Calculations on CsNa₂CuO₂ (Pnnm) with r2SCAN yield a main component Vzz of the EFG tensor at O of 5.47 ×10²¹ V/m², an asymmetry parameter of the electric field gradient at O of 0.03, a magnitude of the O quadrupole coupling constant of 3.39 MHz and a maximum oxygen nuclear quadrupole resonance (NQR) frequency of 1.02 MHz. With r2SCAN, we obtain for MnAg₇ (Fm3̄m) a G-modulus of 29.9 GPa, a Young's modulus of 81.7 GPa, a Poisson's ratio ν of 0.37, a mass density of 9.79 g/cm³, an incompressibility K of 101 GPa and an elastic anisotropy index Aᵁ of 1.5. Calculations on CdUO₂(TeO₃)₂ (C2/m) with r2SCAN+rVV10 yield a valence band effective density of states Nv at 300 K of 6.2e+19 cm^-3 and a ΔE(VB1–VB2) of 0.67 eV. With r2SCAN, we obtain for ZrCuGaGe (P4/nmm) a σ_abs/V for a small spherical nanoparticle in water at λ = 400–700 nm of 15 μm²/μm³ and a σ_abs/V for a small spherical nanoparticle in water at λ = 700–1350 nm of 6.8 μm²/μm³. Calculations on Y₂Pt₃GaGe₄ (P4̄m2) with r2SCAN yield a Re εr at 633 nm wavelength of 2.8 and an absorptive part ε2 of the complex permittivity for 633 nm light of 19. With r2SCAN, we obtain for Zr₈Mn (I4/mmm) a bulk modulus B of 87 GPa. With r2SCAN+U, we obtain for inverse spinel NiCo₂O₄ (Imma) a formation enthalpy of -1.20 eV per atom. Calculations on Mg₆Pt₅Au (Cmmm) with r2SCAN yield an atomic volume of 15.7 Å3/atom. Calculations on FrAm(PO₄)₂ (C2/m) with r2SCAN shifted to the HSE06 gap yield a theoretical absorption onset relative to the band gap of 0.16 eV, a direct-transition absorption onset at α = 10 × 10⁴ cm⁻¹ of 1.69 eV, a direct contribution to the absorption coefficient at 589 nm of 24 per μm and a limiting efficiency of a 0.5-micrometre-thick solar cell based on the direct absorption spectrum of 27.5 %. With r2SCAN, we obtain for Ca3PaPu2N6 (C2/m) a DOS at EF with SOC of 0.40 per eV per atom. With r2SCAN, we obtain for MoPd₂Au (R3m) a NN Mo–Pd separation of 2.69 Å and a dNN(Au–Au) of 2.82 Å. Calculations on RbAgPdCl₆ (P312) with r2SCAN + SOC yield a spin splitting of the valence band of 35 meV and a conduction-electron spin splitting of 0.00 meV. Calculations on NaCdF₄ (P2₁/c) with r2SCAN yield a hole eff. mass (7° from c) of 3.2 m₀, a hole effective mass along the b axis of 5.6 m₀ and a hole effective mass at 7° from the a* axis of 13 m₀. With r2SCAN, we obtain for Y3W2N6 (I4/mmm) a position of the reflectivity dip of 640 nm and a reflectance at the dip minimum of 17 %. Calculations on NaMgP (P4/nmm) with r2SCAN yield an electron effective mass of 0.40 m₀. Calculations on PbPtCl₆ (R3̄m) with r2SCAN+rVV10 yield a convex hull distance ΔE_hull of 70 meV atom⁻¹, a cohesive energy of 3.07 eV per atom, a mass density of 4.81 g/cm³ and a ΔHf (incl. SOC) of -0.900 eV per atom.